free-standing ZrO₂ slab (parent phase: polar orthorhombic Pca21, orientation: (101), cation layers: 6), polar axis: c, supercell: 1×2, negative-to-positive face transfer: 1 O²⁻ per 74 Å² by r2SCAN+rVV10 (remark: not checked against measurements; the k-mesh can miss a band edge) → electron affinity χ of the positively poled surface, referenced to the bulk conduction band minimum 2.47 eV, Eea relative to the bulk conduction-band edge (negatively polarised face) 2.19 eV
vacuum-separated Hf₀.₅Zr₀.₅O₂ (001) slab containing 6 cation planes and constructed from the antipolar orthorhombic structure (space group Pbca), indices for lattice parameters 10.0, 5.2 and 5.1 Å, cation planes alternately Hf and Zr, ε_biaxial = -3%, pristine surfaces by one-shot HSE06 on r2SCAN+rVV10 orbitals and geometries (remark: not checked against measurements; the k-mesh can miss a band edge) → depth of the bulk conduction band minimum below the mean vacuum level of the two faces 2.20 eV
a free-standing (211) film of 4 cation layers cut from antipolar orthorhombic (Pbca) HfO2, indexed on a 10.0 × 5.2 × 5.0 Å cell, bare by one-shot HSE06 on r2SCAN+rVV10 orbitals and geometries (remark: not checked against measurements; the k-mesh can miss a band edge) → depth of the bulk conduction band minimum below the mean vacuum level of the two faces 2.25 eV
a free-standing (110) film of 2 cation layers cut from rutile (P42/mnm) TiO2, bare by one-shot HSE06 on r2SCAN+rVV10 orbitals and geometries (remark: not checked against measurements; one-shot gaps come out too wide in this compound; the k-mesh can miss a band edge) → depth of the bulk conduction band minimum below the mean vacuum level of the two faces 4.00 eV